According to DFT (r2SCAN), SrCu4P2 (space group #166) has a mean Bader basin volume (Sr) of 18.2 Å³, a mean Bader basin volume (Cu) of 12.4 Å³ and a mean Bader basin volume (P) of 20.8 Å³.